Calculated properties

Cl3NdTb (C2/m); r2SCAN+rVV10; electron mass (along b) 1.0 m_e; electron mass (at 8° from c) 1.7 m_e; electron mass (at 8° from the normal to the bc plane) 9.3 m_e
CrGdO6Te (P-31c); r2SCAN+U; electron mass (in the ab plane) 1.4 m_e; electron mass (along c) 1.8 m_e
Cs2Mg3S4 (Ibam); r2SCAN+rVV10; electron mass (along c) 0.46 m_e; electron mass (along b) 0.50 m_e; electron mass (along a) 0.54 m_e
GaSiTe (R-3m); r2SCAN+rVV10; electron mass (in the ab plane) 0.26 m_e; electron mass (along c) 0.29 m_e